Calculated properties

| compound | space group | system | theory | remark | specific surface energy [J m-2] |
|---|---|---|---|---|---|
| YScGa (100) surface | P4/nmm, no. 129 | 10.6 Å film | r2SCAN+D3(BJ)+SOC | doubtful: it includes the strain energy of another functional's geometry | 1.47 |
| LuAgTe2 (001) surface | P-421m, no. 113 | 9.2 Å film | DFT-PBEsol | - | 0.34 |
| NiCu3Al (11-20) surface | R3m, no. 160 | 7.8 Å film | DFT-PBEsol | - | 1.68 |
| ordered Hf0.8Zr0.2C (110) surface | I4/m, no. 87 | 15.5 Å film | PET-OMat-S (machine-learned potential) | - | 2.55 |
| Ti6C2N (100) surface | P42/mnm, no. 136 | 7.4 Å film | DFT (r2SCAN) | - | 2.89 |
| Pt5Ag (110) surface | P4/mmm, no. 123 | 7.8 Å film | MS-PBEl | doubtful: it includes the strain energy of another functional's geometry | 1.90 |
| CoNi2Al2 | I4/mmm | (001) surface, 14.4 Å film | r2SCAN+rVV10 | - | 2.78 |
| SrAu2Cu (11-20) surface | R-3m, no. 166 | 11.1 Å film | DFT (LDA) | doubtful: it includes the strain energy of another functional's geometry | 1.03 |
| Ir8In | I4/mmm | (110) surface, 11.6 Å film | DFT (r2SCAN) | - | 3.11 |
| CdHg2Zn2Se5 (100) surface | I-4m2, no. 119 | 4.2 Å film | PET-OMat-S (machine-learned potential) | - | 0.16 |
| TaW3 | Immm | (010) surface, 9.0 Å film | SOGGA | doubtful: it includes the strain energy of another functional's geometry | 3.59 |
| Mn4RhCo3 (100) surface | I4/mmm, no. 139 | 6.1 Å film | hybrid DFT (HSE06) | doubtful: it includes the strain energy of another functional's geometry | 1.27 |
| TiCo3Al2 (110) surface | P4/mmm, no. 123 | 4.1 Å film | MACE-MPA-0 (machine-learned potential) | - | 1.91 |
| TiVO4 | P21/m | (010) surface, 11.0 Å film | hybrid DFT (HSE06) | - | 0.46 |
| Zr2CrN3 | Immm | (010) surface, 6.7 Å film | PET-OMat-S (machine-learned potential) | - | 0.97 |
| In4PAs2Sb (100) surface | I-42m, no. 121 | 6.1 Å film | DFT-PBEsol | - | 0.60 |